| crystal | space group | theory | calculated Eg [eV] |
|---|---|---|---|
| Co2AlGe2 | P-3m1 | DFT-r2SCAN | 0.00 |
| Bi2In2Te3Se2 | R-3m | DFT-HSE06 | 0.62 |